DFT results

We ran DFT (r2SCAN) on an O atom (bonded to 3 Ga; 2.63 Å from the defect) at an O vacancy holding one H (charge -1; as H on metal; the missing O was bonded to 3 Ga; nearest metals Ga at 1.7 Å, Ga at 1.9 Å, Ga at 2.2 Å, Ga at 2.7 Å and Ga at 3.2 Å) in a-Ga2O3 (remark: not checked against measurements; a learned potential made the glass; metals trap two of the electrons, and in HSE06 such forms are almost never as stable as charge +1; without the cell's charged background, about 0.2 eV higher per unit of positive charge; with the core hole its sign may differ) and found that its ΔE_B(O 1s, initial state) with respect to the pristine-film O average is -0.21 eV and its initial-state oxygen 1s core-electron binding energy minus that of the same atom without the defect is -0.30 eV. When an O atom (bonded to 1 In, 1 Ga and 1 Zn; 2.55 Å from the defect) at an O vacancy holding two H (charge 0; as two H on metals; the missing O was bonded to 2 In and 1 Zn; nearest metals In at 2.0 Å, Zn at 2.3 Å, In at 2.4 Å, Ga at 2.8 Å and Ga at 3.4 Å) in amorphous InGaZnO_x (In/Ga/Zn molar ratio 3/2/1) is calculated with DFT (r2SCAN) (remark: not checked against measurements; a learned potential made the glass; with the core hole its sign may differ), the ΔE_B(O 1s, initial state) with respect to the pristine-film O average is -0.43 eV and the initial-state oxygen 1s core-electron binding energy minus that of the same atom without the defect is 0.30 eV. We ran DFT (r2SCAN) on an O atom (bonded to 1 In, 1 Ga and 1 Zn; 3.57 Å from the defect) at an O vacancy holding one H (charge +1; as H on metal; the missing O was bonded to 2 In and 1 Zn; nearest metals Zn at 1.9 Å, In at 2.1 Å, In at 2.3 Å, Ga at 3.2 Å and Ga at 3.3 Å) in amorphous InGaZnO4 (cooled at 270 K/ps) (remark: not checked against measurements; a learned potential made the glass; without the cell's charged background, about 0.2 eV higher per unit of positive charge; with the core hole its sign may differ) and found that its ΔE_B(O 1s, initial state) with respect to the pristine-film O average is -0.19 eV and its initial-state oxygen 1s core-electron binding energy minus that of the same atom without the defect is 0.06 eV. When an O atom (bonded to 3 In; 2.16 Å from the defect) at interstitial H (charge -1; as a hydroxyl; nearest metals Ga at 2.5 Å, In at 2.6 Å, In at 2.9 Å, Ga at 3.0 Å and In at 3.1 Å) in amorphous In-Ga oxide (In:Ga = 3:1) is calculated with DFT (r2SCAN) (remark: not checked against measurements; a learned potential made the glass; metals trap two of the electrons, and in HSE06 such forms are almost never as stable as charge +1; without the cell's charged background, about 0.2 eV higher per unit of positive charge; with the core hole its sign may differ), the ΔE_B(O 1s, initial state) with respect to the pristine-film O average is -0.28 eV and the initial-state oxygen 1s core-electron binding energy minus that of the same atom without the defect is 0.17 eV.